Simulation summary

clean hexagonal La2O3(0001) slab, ordered monolayer of the sulfonic acid C10H5F17O3S (R-SO3H → RSO3* + H*, R = 1H,1H,2H,2H-perfluorodecyl, H* on a surface anion) by optB88-vdW on rev-vdW-DF2 geometries (remark: not checked against measurements; a small difference, which magnifies errors; at one density or more, includes a rearrangement of the surface) → reaction energy per additional molecule as coverage goes from 2.49 to 2.99 nm⁻² (negative if favourable) -3.9 eV, reaction energy per additional molecule as coverage goes from 2.99 to 3.74 nm⁻² (negative if favourable) -4.2 eV
intermetallic Al3Lu in Pm-3m, cubic, lutetium vacancy complexed with nitrogen at an interstitial site by PBEsol (remark: not checked against measurements) → E_f − E_f,min for N sites, Al-rich limit bounded by zero native defect formation energy 0.00 eV, E_f − E_f,min for N sites, Lu-rich limit bounded by zero native defect formation energy 2.66 eV, formation energy above that of the most favorable N site, for chemical potentials at the middle of their allowed range 1.27 eV
oxygen-vacancy–sulfur complex near the interface of an amorphous SiO2 film on amorphous InGaZnO4, 3.3 Å into the amorphous InGaZnO4 from interface 1 by HSE06 (remark: one site in one model; includes a wider rearrangement of the stack; a lower structure may be missing; the passivant doesn't stay bonded at the defect; an unsure charge correction; not checked against measurements) → reaction energy of passivation against elemental orthorhombic S8 (negative if exothermic), EF at gap center of a-InGaZnO4 -4.39 eV, passivation reaction energy (negative if exothermic) from H2S, releasing H2, Fermi level at mid-gap of amorphous InGaZnO4 -3.97 eV
wurtzite GaN, hydrogen at an interstitial site complexed with a phosphorus substitutional on nitrogen, net spin 1 μB at charge 0 and 0 μB at charge -1, in a metastable form at charge 0 by DD-r2SCAN (remark: one charge is never the lowest (negative U)) → (0/−) CTL above the VBM 1.95 eV, (0/−) CTL below the CBM 1.74 eV
2H-AlN, aluminum vacancy complexed with a scandium substitutional on aluminum, charge -2, spin 1/2, about C1 symmetry, nucleus: Sc with 5 N at 1.93 to 2.72 Å, part of the defect, 4.36 Å from the atom with the most spin by DD-PBE0 on HSE06 geometries (remark: transition-metal guests' couplings missed their lab check) → a_iso(⁴⁵Sc) -0.40 MHz, (A∥ − a_iso)/2 for the ⁴⁵Sc nucleus -0.26 MHz
the gas-phase dissociation MnCp(CO)(CNMe) → MnCp(CO) + CNMe, CNMe: methyl isocyanide by r2SCAN-D4//ωB97X-D3(BJ) (remark: not checked against measurements; a ground state's spin is unsure) → BDE at 0 K 1.66 eV
Nb in Im-3m, cubic, dissolved Cr by optB86b-vdW on r2SCAN geometries (remark: the same calculation in r2SCAN missed its lab check) → activation energy for interstitial diffusion at equilibrium, referenced to the most stable site 2.63 eV
amorphous InGaZnO4, O atom (of a hydroxyl; neighbours In at 2.15 Å (which has 5 O), In at 2.20 Å (6 O); H at 0.983 Å; 0.98 Å from the defect) at an O vacancy holding two H (charge 0; as one H on metal and a hydroxyl; the missing O was bonded to 3 In; nearest metals In at 2.0 Å, In at 2.2 Å, In at 2.3 Å, Zn at 3.0 Å and In at 3.2 Å) by r2SCAN ΔSCF (remark: a learned potential made the glass; includes a lasting rearrangement of the glass) → ΔEB(O 1s) with respect to the pristine-film O average 0.85 eV